Crystal & Space group & Functional & Remark & Alloy formation enthalpy from the R3 parent compounds Zn$_3$InAlSe$_6$ and Zn$_3$InAlS$_6$ [meV/atom] \\
\hline
Zn$_3$InAlSeS$_5$ & R3, no. 146 & hybrid DFT (HSE06) & doubtful: it includes the strain energy of another functional's geometry & 1.166 \\